First-principles data

At the r2SCAN + spin-orbit coupling level, MgCaBaAs2 (Cmc2_1) shows a valence spin splitting of 22 meV, a valence spin splitting coefficient α of 0.31 eV Å and a conduction spin splitting of 0.00 meV.
According to r2SCAN, AuAg3Ba2 (Fmmm) has a mean Bader charge (Ba) of 1.30 e, a mean Bader charge (Ag) of -0.56 e and a mean Bader charge (Au) of -0.94 e.
At the r2SCAN+U level, NbMnCa2O6 (P2_1/m) shows a gap slope with pressure of -17.7 meV/GPa, a calculated gap slope with log volume of 2.74 eV, a calculated least direct gap slope with log volume of 2.64 eV, a log moment slope with log volume of 0.27 and a hydrostatic bulk modulus of 154 GPa.
According to r2SCAN+rVV10, Tl3Sc2UTe6 (C2/m) has a net magnetic moment of 0.00 μB/atom.
At the HSE06 level, Ti2Mn2LaSr3O12 (P1) shows a calculated band gap of 2.18 eV.
According to r2SCAN+rVV10 shifted to the HSE06 gap, C5H12Br3Cu2N (P-1) has a refractive index at long wavelengths of 1.79, an electronic permittivity of 3.19, a refractive index at 589 nm of 1.82, a birefringence at long wavelengths of 0.050, a birefringence at 589 nm of 0.056 and a Abbe number of 32.
At the r2SCAN level, In3Ag2PdLa3 (P-62m) shows a width of hyperbolic range of 0.00 eV and a mean interband ε2 from 800 to 2500 nm of 33.
According to r2SCAN, Zr2Ni3Pt3 (Pmmm) has a mean interband ε2 from 800 to 2500 nm of 20.